cubic Li3Bi (Fm-3m) by r2SCAN => energy above the convex hull 7 meV atom⁻¹, cohesive energy per atom 2.38 eV/atom, volumetric mass density 5.07 g/cm³, SOC-corrected formation energy -0.600 eV/atom; vs measured: density 5.06 g/cm³ (Fm-3m), formation enthalpy -230 kJ/mol
RbTi<sub>2</sub>SbO<sub>6</sub> (#15) by r2SCAN => magnitude of the Ti quadrupole coupling constant 24.7 MHz, highest ν<sub>NQR</sub>(Ti) 5.23 MHz, Sb-site V<sub>zz</sub> -33.6 ×10²¹ V/m², asymmetry parameter of the electric field gradient at Sb 0.16, magnitude of the Sb quadrupole coupling constant 441 MHz, highest ν<sub>NQR</sub>(Sb) 132 MHz